With r2SCAN, we obtain for As on Si's site in α-Si3N4 (P31c) (on the 6c site with 4 N neighbours at a mean 1.74 Å) (remark: this charge state isn't settled) a d_NN(As–N) at q = -5 of 1.90 Å and a magnitude of the As displacement from its lattice site for defect charge -5 of 2.79 Å.